Q: What does r2SCAN+rVV10 give for Zn8B12O25 [#38]?
A: The G is 94 GPa and the Young's modulus E is 237 GPa.

Q: What does r2SCAN+rVV10 give for the (311) surface of Li2HgBr4 [Fd-3m]?
A: The VBM depth below vacuum (semi-local functional) is 7.36 eV and the electron affinity at the semilocal level is 5.20 eV.